r²SCAN run on magnesium monoxide, interstitial Li diffusion, q=+1 finished: E_mig for 3D diffusion = 1.46 eV
HSE run on monoclinic CuNbO3 (space group C2/m), Nb_i center (remark: further charges may be stable) finished: (4+/5+) transition level above the valence band = 0.30 eV, (4+/5+) transition level below the conduction band = 1.90 eV, (3+/4+) transition level above the valence band = 0.81 eV, (3+/4+) transition level below the conduction band = 1.39 eV, (2+/3+) triple donor level above the valence band = 1.13 eV, (2+/3+) triple donor level below the conduction band = 1.08 eV
r²SCAN with HSE06 band edges run on rhombohedral silicon oxide phosphate (space group R-3), Cu_i center, Δμ at the growth limit of lowest defect ΔHf finished: E_form (EF at midgap) = 2.52 eV
DD-RSH-CAM run on rhombohedral Bi3InO6 (space group R-3), H_i center finished: (1−/1+) transition level above the valence band = 3.23 eV, (1−/1+) transition level below the conduction band = 0.77 eV
r²SCAN+rVV10 with HSE06 band edges run on monoclinic Ba2CaAl2P4 (space group C2/m), V_Ca center, Δμ at the growth limit of lowest defect ΔHf (remark: further charges may be stable) finished: E_form (EF at midgap) = 2.57 eV
r²SCAN run on AgRuO3 (space group R-3), (10-14) surface, ending in O over O and RuO, from the bulk band edges finished: ionization potential = 5.76 eV
r²SCAN+rVV10 run on (10-1) monoclinic La4PTe2S surface (space group P2/m), La termination above PTe finished: work function Φ = 2.86 eV
HSE run on cubic Sr2Si (space group Fm-3m), (331) surface, ending in Sr over Si, from the bulk band edges finished: ionization potential = 3.12 eV